crystal & symmetry & functional & remark & ΔH$_f$ [eV/atom] & experiment \\
\hline
Hf5NbCN5 & P3m1 & PET-OMat-S (machine-learned potential) & - & -1.6 & - \\
DyLaNi$_2$C$_4$ & Amm2, orthorhombic & SevenNet-l3i5 (machine-learned potential) & - & -0.4 & - \\
diaspore (HAlO$_2$) & Pnma, orthorhombic & MACE-MPA-0+D3(BJ) (machine-learned potential) & - & -2.5 & formation enthalpy = -238.6 kcal/mol (diaspore) \\
Hf2Zr3Ti3N8 & P2/m & PBEsol & - & -1.9 & - \\
CaCH$_2$S$_3$Cl & C2/m, monoclinic & BLYP & doubtful: it includes the strain energy of another functional's geometry & -0.7 & - \\
HfS2O6 & Pa-3 & MACE-MPA-0 (machine-learned potential) & - & -2.1 & - \\
Rb$_6$FeNiO$_5$ & Cm, monoclinic & PBE+U & - & -1.3 & - \\
TiMoCo$_2$Si$_2$ & Pmc2$_1$, orthorhombic & PBEsol & - & -0.7 & - \\
La$_2$In & P6$_3$/mmc, hexagonal & r2SCAN & - & -0.5 & - \\
ordered AgBiSe$_{1.5}$S$_{0.5}$ & Imm2, orthorhombic & LAK & doubtful: it includes the strain energy of another functional's geometry & -0.2 & - \\
Cu$_2$PI & R$\bar{3}$m, rhombohedral & AM05 & doubtful: it includes the strain energy of another functional's geometry & 0.2 & - \\
Al$_2$ScIn$_3$N$_6$ & C2, monoclinic & LDA & doubtful: it includes the strain energy of another functional's geometry & -1.0 & - \\
FePt$_2$Ni & P$\bar{6}$m2, hexagonal & PBEsol & - & -0.1 & - \\
NbTiSe$_2$Te$_2$ & P3m1, trigonal & rev-vdW-DF2 & - & -0.7 & - \\
Au$_3$Ag$_2$Sn & C2/m, monoclinic & AM05 & - & -0.1 & - \\
ordered Al$_{0.625}$In$_{0.375}$P$_{0.25}$As$_{0.25}$Sb$_{0.5}$ & Cm, monoclinic & PBEsol & - & -0.2 & - \\
CoAg$_2$Al & R$\bar{3}$m, rhombohedral & PET-OMat-S (machine-learned potential) & - & 0.2 & - \\
ZrWN$_2$ & P$\bar{6}$m2, hexagonal & MACE-MPA-0 (machine-learned potential) & - & -0.8 & - \\
Ba$_2$TiRuO$_6$ & Fm$\bar{3}$m, cubic & r2SCAN & - & -2.7 & - \\
SnSeTe & P$\bar{3}$m1, trigonal & vdW-DF-cx & - & -0.2 & - \\
NiRu & R$\bar{3}$m, rhombohedral & PBEsol & - & 0.1 & - \\
Fe$_3$SnC & Pm$\bar{3}$m, cubic & optB86b-vdW & - & 0.0 & - \\
WReSe$_4$ & P$\bar{6}$m2, hexagonal & PBE & doubtful: it includes the strain energy of another functional's geometry & -0.3 & - \\
ordered ZrS$_{1.5}$Se$_{0.5}$ & P3m1, trigonal & PBE+D3(BJ) & - & -1.6 & - \\